DFT results

Q: What does r2SCAN meta-GGA give for a Ge-for-Ga substitution (Ge_Ga) (site 3 of 4) in Ga8Ni4Ca [C2/m, No. 12] (1-in-16 replacement)?
A: The density of states within about 0.4 eV of the Fermi energy is 0.340 states/eV per atom.

Q: What does vdW-DF give for a Ge-for-Ga substitution (Ge_Ga) (4-fold site) in Ga4CoCa [Cmcm, No. 63] (12.5% Ge substitution)?
A: The density of states within about 0.4 eV of the Fermi energy is 0.544 states/eV per atom.

Task: estimate the vdW-DF3-opt2 result for Sr substituting for Ba in BaRhCu2 [R3m] (1 in 8).
Answer: density of states within about 0.4 eV of the Fermi energy 0.579 states/eV per atom

Q: What does r2SCAN+SOC give for a neutral Cu-site vacancy (V_Cu) in Cu4PdTa [F-43m, No. 216] (simulation box of 24 atoms)?
A: The density of states within about 0.4 eV of the Fermi energy is 0.425 states/eV per atom.

Task: estimate the optPBE-vdW result for brownmillerite-type AlMnCa2O5.
Answer: density of states within about 0.4 eV of the Fermi energy 0.088 states/eV per atom, spin polarization ratio near the Fermi energy 82.74 % and largest single-site spin moment (m_max) 3.581 μB

Task: estimate the SCAN result for MoTiTe4 [P-3m1, No. 164].
Answer: density of states within about 0.4 eV of the Fermi energy 0.306 states/eV per atom

Task: estimate the HSE06+D3(BJ) result for a neutral W-site vacancy (V_W) in WNbS3Se [Pm, No. 6] (simulation box of 36 atoms).
Answer: density of states within about 0.4 eV of the Fermi energy 0.354 states/eV per atom

Task: estimate the HSE06 hybrid DFT result for a neutral Zr-site vacancy (V_Zr) in Ti12Zr6O [R-3m, No. 166] (simulation box of 38 atoms).
Answer: density of states within about 0.4 eV of the Fermi energy 0.702 states/eV per atom

Q: What does HSE06 hybrid DFT give for a neutral Cu-site vacancy (V_Cu) in CuPtTe4 [P2/m, No. 10] (simulation box of 48 atoms)?
A: The density of states within about 0.4 eV of the Fermi energy is 0.397 states/eV per atom.

Task: estimate the r2SCAN meta-GGA result for a Si-for-Ge substitution (Si_Ge) (site 1 of 3) in Ni12Pt2Ge7 [P-6, No. 174] (1-in-14 replacement).
Answer: density of states within about 0.4 eV of the Fermi energy 0.432 states/eV per atom

Q: What does r2SCAN meta-GGA give for Sc7Mg7P2Se12 [R3, No. 146] (short dopant–dopant distance)?
A: The density of states within about 0.4 eV of the Fermi energy is 0.478 states/eV per atom.

Task: estimate the GGA-PBEsol result for a neutral In vacancy in Cu3In2 [P-3m1] (45-atom cell) (remark: doubtful).
Answer: density of states within about 0.4 eV of the Fermi energy 0.255 states/eV per atom

Task: estimate the optB88-vdW result for a neutral Zr-site vacancy (V_Zr) in zirconium mononitride [I4/mmm, No. 139] ((001)-oriented, in-plane biaxial strain of +1.6%, supercell size 32 atoms).
Answer: density of states within about 0.4 eV of the Fermi energy 0.325 states/eV per atom

Task: estimate the GGA-PBEsol result for a neutral native C interstitial (C_i) in Zr6CO [R32, No. 155] (simulation box of 32 atoms).
Answer: density of states within about 0.4 eV of the Fermi energy 0.828 states/eV per atom

Q: What does DFT-LDA give for I substituting for Te (6-fold site) in Sb8Te3 [C2/m] (1 in 9)?
A: The density of states within about 0.4 eV of the Fermi energy is 0.329 states/eV per atom.

Task: estimate the vdW-DF2 result for GaCuZr6Ge [P-6, No. 174].
Answer: density of states within about 0.4 eV of the Fermi energy 1.237 states/eV per atom and ΔE_mix vs. P-62m Zr6CuGa2 and P-62m Zr6CuGe2 0.861 meV/atom

Task: estimate the HISS result for Cu3Ni3Co11Fe [P31m, No. 157] (intermediate pair) (remark: doubtful: the run may have ended in a false, metastable or unconverged electronic or spin state).
Answer: density of states within about 0.4 eV of the Fermi energy 0.264 states/eV per atom, spin polarization ratio near the Fermi energy -24.02 %, total spin magnetic moment of the cell 53.69 μB and largest single-site spin moment (m_max) 3.390 μB

Q: What does GGA-PBEsol give for an Al-for-Ga substitution (Al_Ga) (site 2 of 2) in In2GeGa2Te5 [Cm, No. 8] (1-in-6 replacement)?
A: The density of states within about 0.4 eV of the Fermi energy is 0.396 states/eV per atom.

Task: estimate the r2SCAN meta-GGA result for GaInTi2 [P4/mmm, No. 123].
Answer: density of states within about 0.4 eV of the Fermi energy 0.681 states/eV per atom

Task: estimate the rev-vdW-DF2 result for NbTi3Ge8 [C222, No. 21].
Answer: density of states within about 0.4 eV of the Fermi energy 0.342 states/eV per atom

Task: estimate the GGA-PBEsol result for Pd substituting for Al in MnAl [Pm-3m] (1 in 16).
Answer: density of states within about 0.4 eV of the Fermi energy 1.010 states/eV per atom, spin polarization ratio near the Fermi energy -64.67 %, total spin magnetic moment of the cell 31.54 μB and largest single-site spin moment (m_max) 2.000 μB

Q: What does WC give for a Hf-for-Ca substitution (Hf_Ca) (3-fold site) in Au2Ca5 [P-1, No. 2] (1-in-20 replacement)?
A: The density of states within about 0.4 eV of the Fermi energy is 0.872 states/eV per atom.

Q: What does GGA-PBEsol give for Zr2WGe2 [P4/mbm]?
A: The density of states within about 0.4 eV of the Fermi energy is 0.356 states/eV per atom.

Q: What does GGA-PBEsol give for a neutral Mg-site vacancy (V_Mg) in Hf2MgC [P6_3/mmc, No. 194] (simulation box of 32 atoms)?
A: The density of states within about 0.4 eV of the Fermi energy is 0.644 states/eV per atom.